Computed values

## beta-Si3N4 (P63/m), interstitial N, charge -1, on the N site with 3 Si at 1.73 to 1.74 Å
r2SCAN results
remark: such values missed their lab check
N 1s XPS binding energy shift from the pristine host (initial-state approximation, one atom 2.8 Å away from the defect center): -0.63 eV
N 1s XPS binding energy shift from the pristine host (initial-state approximation, one atom 3.0 Å away from the defect center): -0.35 eV
N 1s XPS binding energy shift from the pristine host (initial-state approximation, one atom 3.2 Å away from the defect center): -0.37 eV
N 1s XPS binding energy shift from the pristine host (initial-state approximation, one atom 3.5 Å away from the defect center): -0.92 eV
N 1s XPS binding energy shift from the pristine host (initial-state approximation, one atom 4.0 Å away from the defect center): -0.76 eV

## bare Si(001) slab with the (2×1) reconstruction, band of the antisymmetric deformation of GeH3 bonded to Si (2 modes per cell) at the reacting site after the step GeH4(g) → GeH3* + H* (at the two atoms of one dimer (bare Si and bare Si)), supercell cross-section 2.4 nm²
rev-vdW-DF2 results
remark: the product may have lower forms
harmonic freq. (intensity-weighted avg.): 847 cm⁻¹

## a-In–Ga–Zn–O with cation ratio In:Ga:Zn = 5:1:3, Zn atom (bonded to 4 O; to 5 O without the defect; 2.51 Å from the defect) at an O vacancy (charge 0; the missing O was bonded to 2 In, 1 Ga and 1 Zn; nearest metals Ga at 1.8 Å, In at 2.1 Å, In at 2.1 Å, Zn at 2.5 Å and Ga at 3.5 Å)
r2SCAN results
remark: such values missed their lab check; a learned potential made the glass
QCC C_Q for Zn-67: 39.6 MHz
electric field gradient asymmetry parameter: 0.26

## cyclo-C(CH2CH3)CH2CH2CH2CH2CH adsorbed on Mo(110)
rev-vdW-DF2 results
d(H_ads–Mo_surf), shortest: 1.95 angstrom
d(C_ads–Mo_surf), shortest: 2.22 angstrom
longest carbon-carbon bond length in the adsorbate: 1.54 angstrom
longest C-H bond length in the adsorbate: 1.18 angstrom

## bare W(110), reaction [C2H3O2]* + Mo(PhEt)2 → [C2H3O2]Mo(PhEt)* + PhEt (Mo(PhEt)2 = bis(ethylbenzene)molybdenum) at a full inhibitor layer of acetic acid (bound by AcOH → C2H3O2* + ½ H2; 7.4 per nm²), 1.48 nm² cell, gas at 10 Pa
transition-state theory on r2SCAN+rVV10 results
remark: not checked against measurements; from a constrained structure, not a true saddle; with estimated vibrations
Arrhenius Ea of the reaction from the adsorbed state at 250 °C: 1.79 eV
log10 of the first-order pre-exponential factor for reaction of the adsorbed species in s⁻¹ at 250 °C: 11.6
log10 of the rate constant from the adsorbed state in s⁻¹ at 250 °C: -5.6
lg(k_rev/s⁻¹), T = 250 °C: 12.0
base-10 logarithm of the reactive sticking coefficient, 250 °C: -17.8

## H2SO4-assisted hydrolysis of the Si–O bond in the SiO2 cluster model SiF3-OSi(OH)3 in aqueous solution, reactants plus 3 explicit H2O, preformed etchant complex conc. 1 M, associative mechanism
ωB97M-V/SMD//B3LYP-D4 results
remark: this method missed its lab check; no saddle was found, so a constrained structure stands in for it
Eel(TS1, Si-O formation) − Eel(separated reactants): -35.7 kJ/mol

## dissociation of aqueous [Ir(OH)4(H2O)2] into H⁺ and [Ir(OH)5(H2O)]⁻
PBE0-D3(BJ)/SMD//B3LYP-D4 with no outer waters and a literature proton hydration energy results
remark: the same calculation in ωB97M-V/SMD missed its lab check; the method's mean absolute error on like measurements is 4.1 log units
acid ionization constant (pK_a) at 25 °C: 6.8

## A-type La2O3, bromine substitutional on oxygen (BrO), 1a site, nearest neighbours 6 La + 6 O, d_avg = 2.94 Å
r2SCAN results
QTAIM charge of the Br atom with the defect in the +1 charge state: -0.70 e

## gas-phase dissociative electron attachment e⁻ + RuCpEt → RuCp⁻ + C2H5
r2SCAN-D4//ωB97X-D3(BJ) results
remark: not checked against measurements; a ground state's spin is unsure
thermodynamic threshold (T = 0 K): 2.38 eV

## gaseous Zr(NMe2)2(OH)2⁺, doublet, cation of: bis(dimethylamido)dihydroxozirconium
ωB97X-D3(BJ) results
O–Zr–O angle: 126 deg

## Al on the Hf sublattice paired with a missing O atom at the 180° ferroelectric domain wall on (010) in polar orthorhombic (Pca2₁) Hf0.5Zr0.5O2, Pbca-like DW, reversed tetragonal mode, in-register polar layers, c-layered cations, q = +1, pair at nonpolar parent positions (0, 0, 0) and (0.25, -0.25, 0.25), O site (CN = 3), ADW = 53 Å² per pair, DW motion via the through-cation-plane O path
r2SCAN+rVV10 results
remark: not checked against measurements
Eb of the pristine domain wall (same wall area): 0.743 eV

## β-Ga2O3 (No. 12), calcium substitutional on gallium (CaGa), charge -1, on the Ga site with 6 O at 1.94 to 2.07 Å, atom: O with 2 Ga at 1.79 Å and 1 Ca at 2.16 Å, 2.2 Å from the defect
r2SCAN ΔSCF results
remark: such values missed their lab check
O 1s BE shift referenced to the same crystallographic site in the pristine host: -1.06 eV
O 1s core-level binding energy shift relative to the average over O sites in the perfect crystal: -0.94 eV
initial-state O 1s binding-energy shift with respect to the corresponding site in the pristine crystal: -1.20 eV
final-state term of the O 1s CLS (referenced to the equivalent site in the defect-free bulk): 0.14 eV

## a free-standing (-101) film of 8 cation layers cut from monoclinic (P21/c) Hf0.5Zr0.5O2, Hf and Zr in alternate planes, at +3% biaxial strain, bare
one-shot HSE06 on r2SCAN+rVV10 orbitals and geometries results
remark: this method missed its lab check; the k-mesh can miss a band edge
IP (bulk VBM, average of both sides): 7.27 eV

## Al(CH3)2F* dissociation to Al(CH3)F* + CH3* on Al3Ti(110)-Al
harmonic transition-state theory on RPBE//rev-vdW-DF2 results
log10 of the forward rate coefficient in s⁻¹ at 200 °C: 11.7
log10 of the forward rate coefficient in s⁻¹ at 300 °C: 11.7
log10 of the forward rate coefficient in s⁻¹ at 400 °C: 11.8
log10 of the reverse rate constant in s⁻¹ at 300 °C, per site at unit coverages: 9.8
log10 of the reaction probability per gas-surface collision at 300 °C: -1.3

## α-cristobalite SiO2(101) slab bearing 4.9 NH2 per square nanometer of surface, band of the C-H stretch of CH2 bonded to C and N (the lower in wavenumber of 2 such; 5 modes per cell) at the reacting site after the step N-H* + Hf(NEtMe)4 → N-Hf(NEtMe)3* + HNEtMe, supercell cross-section 1.6 nm²
PBEsol results
remark: such values missed their lab check in r2SCAN+rVV10; one of several forms of this termination; the product may have lower forms
harmonic freq. (intensity-weighted avg.): 2844 cm⁻¹

## Si substituting for Co at the coincidence interface of B20 CoSi(001) with Ta-terminated WC-type TaN(0001), interface supercell with 8:21 surface cells, twist 0°, TaN strain components -0.5% and -1.5%, 1 antisite atom per 1.54 nm²
r2SCAN results
remark: not checked against measurements; an idealized interface, with no sites tried inside the TaN; the host has moments that may be an artifact; the interface was relaxed in a higher electronic state; the conductor would break within itself first
surface segregation energy E_seg^surf relative to the antisite in bulk CoSi, antisite on the CoSi fracture surface (negative if bound): -2.54 eV

## C2H4* dissociation to 2 CH2* on CsCl-type RuSi(110) with Ru/Si termination
rev-vdW-DF2 results
remark: not checked against measurements
reaction energy at infinite separation of the adsorbed species: 1.16 eV

## a-In–Ga–Zn–O with cation ratio In:Ga:Zn = 10:1:1, O atom (bonded to 2 In and 1 Ga; 3.94 Å from the defect) at an O vacancy (charge 0; the missing O was bonded to 3 In; nearest metals In at 1.7 Å, In at 2.1 Å, In at 2.1 Å, In at 3.1 Å and In at 3.6 Å)
r2SCAN results
remark: such values missed their lab check; a learned potential made the glass
¹⁷O NMR quadrupolar coupling parameter C_Q: 4.56 MHz
electric field gradient asymmetry parameter: 0.54

## gaseous Ni(MeCp)F, name: fluoro(methylcyclopentadienyl)nickel
B2GP-PLYP-D3(BJ)//ωB97X-D3(BJ) results
remark: not checked against measurements; the double hybrid and the other functionals disagree
VEA: 1.56 eV
AEA: 1.81 eV
VDE of the anion: 2.44 eV

## Ta (No. 229), under [111] uniaxial tensile stress
r2SCAN results
remark: the structure may change to another form before the highest stress
lateral strain normal to both the tensile axis and [1-10] at 9.4% elongation: -3.1 %
lateral strain normal to both the tensile axis and [1-10] at 10% elongation: -3.4 %
lateral strain normal to both the tensile axis and [1-10] at 12.5% elongation: -4.1 %
lateral strain normal to both the tensile axis and [1-10] at 15% elongation: -4.7 %
lateral strain normal to both the tensile axis and [1-10] at 17.5% elongation: -5.3 %
lateral strain normal to both the tensile axis and [1-10] at 20% elongation: -5.7 %

## a-In–Ga–Zn–O with cation ratio In:Ga:Zn = 2:2:1, H atom (of a hydroxyl; nearest O at 1.010 and 1.56 Å; its O has Zn at 1.99 Å (which has 4 O), In at 2.17 Å (5 O), In at 2.59 Å (6 O)) at interstitial H (charge +1; as a hydroxyl; nearest metals Zn at 2.4 Å, In at 2.6 Å, In at 2.7 Å, Zn at 2.8 Å and Ga at 2.9 Å)
HSE06 on r2SCAN geometries results
remark: such values missed their lab check, which had only other elements; a learned potential made the glass
NQCC C_Q for ²H: 0.171 MHz
electric field gradient asymmetry parameter: 0.04

## breakup of a C6 chain into CCCCC and atomic carbon (all adsorbed) on the (211) face of rhodium, chain-C6: a chain of bare carbon atoms
rev-vdW-DF2 results
remark: not checked against measurements
reaction energy at infinite separation of the adsorbed species: -0.32 eV

## elementary step CH3N(C)CH2* + O* → CH3N(C)CH* + OH* on Ni(111)
rev-vdW-DF2 results
remark: this method missed its lab check
E_act vs. separately adsorbed reactants: 1.38 eV

## an isolated pair of neutral F and Re atoms, lowest electronic state found, relative to the separate atoms
scalar-relativistic MP2 results
remark: not checked against measurements; lacks spin-orbit coupling, which matters here
interatomic potential at 0.8 Å: 163.9 eV
interatomic potential at 0.9 Å: 94.52 eV
interatomic potential at 1 Å: 54.72 eV
interatomic potential at 1.1 Å: 30.88 eV
interatomic potential at 1.2 Å: 16.41 eV
interatomic potential at 1.3 Å: 7.790 eV

## F solute at the Σ3 (112)[1-10] STGB in fcc Ir, replacing the least crowded iridium atom, one solute atom for every 0.72 nm²
r2SCAN results
remark: this method missed its lab check
solute segregation energy, referenced to a substitutional site in bulk Ir (negative values favour segregation): -1.45 eV

## bare (100) face of TiN, reaction [C4H9S]* + ZrCl4 → Cl* + [C4H9S]ZrCl3* at a full inhibitor layer of butanethiol (bound by BuSH → C4H9S* + ½ H2; 5.6 per nm²), less one molecule per cell,, simulation cell cross-section 1.78 nm²
rev-vdW-DF2//r2SCAN+rVV10 results
remark: not checked against measurements; from a constrained structure, not a true saddle; the reference layer relaxed to a lower form
transition-state energy relative to the separated reactants: 0.89 eV

## N(CH3)2 ligand loss from Al(N(CH3)2)(CH3)2* to give Al(CH3)2* and N(CH3)2* on aluminum-terminated γ-TiAl(110)
r2SCAN+rVV10//rev-vdW-DF2 results
remark: this method puts whole depositions too far uphill; the slab's lower magnetic state isn't used
reaction energy at infinite separation of the adsorbed species: 0.52 eV

## the reactant complex of the gas-phase ligand exchange Si(OCH3)4 + Al(CH3)3 → Si(CH3)(OCH3)3 + Al(CH3O)(CH3)2, singlet
PW6B95-D3(BJ)//ωB97X-D3(BJ) results
remark: not checked against measurements
enthalpy minus the summed enthalpies of the isolated reactants, all at 298 K: -79.2 kJ/mol

## a-InGaZnO4 (cooling rate 3 K/ps), Ga atom (bonded to 4 O; 2.83 Å from the defect) at interstitial H (charge -1; as H on metal; nearest metals In at 1.8 Å, Ga at 1.9 Å, Ga at 2.5 Å, Ga at 2.8 Å and In at 3.8 Å)
r2SCAN results
remark: not checked against measurements; a learned potential made the glass; usually not the lowest form at this charge; includes a lasting rearrangement of the glass; without the cell's charged background, about 0.2 eV higher per unit of positive charge; with the core hole its sign may differ
initial-state contribution to the Ga 1s binding energy shift from the average over Ga atoms in the defect-free film: 0.50 eV
initial-state Ga 1s core-level binding energy shift relative to the same atom in the defect-free structure: -0.14 eV

## an interstitial O2 molecule in amorphous In-Ga-Zn oxide (In:Ga:Zn = 1:1:2), at a site beside a void where it rests at charge 0 as a triplet O2 molecule, with O bonded to no metal, and O bonded to no metal, Fermi level at the conduction band minimum, against O2 gas
HSE06 (relaxed in HSE06) results
remark: a learned potential made the glass; not checked against measurements, and a related check on crystals missed; without dispersion; one site in one model
formation energy in charge state 0: 1.32 eV
formation energy in charge state -1: 0.93 eV
formation energy in charge state -2: 0.55 eV

## a-In–Ga–Zn–O with cation ratio In:Ga:Zn = 1:2:1, O atom (neighbours Ga at 1.90 Å (which has 4 O), Zn at 1.90 Å (4 O), In at 2.10 Å (6 O), In at 2.47 Å (6 O)), melt-quench model no. 3, without defects
HSE06 ΔSCF on r2SCAN geometries results
remark: not checked against measurements; a learned potential made the glass
EB(O 1s) − ⟨EB(O 1s, defect-free film)⟩: -0.14 eV

## gaseous CuH, name: copper monohydride
binary-encounter-Bethe (BEB) theory on Hartree-Fock orbitals with an ωB97M-V threshold results
remark: not checked against measurements; Hartree-Fock's electronic state may differ from DFT's
total electron-impact ionization cross section at 70 eV: 3.74 Å²
total electron-impact ionization cross section at 100 eV: 3.83 Å²
total electron-impact ionization cross section at 200 eV: 3.53 Å²
total electron-impact ionization cross section at 500 eV: 2.50 Å²
total electron-impact ionization cross section at 1000 eV: 1.68 Å²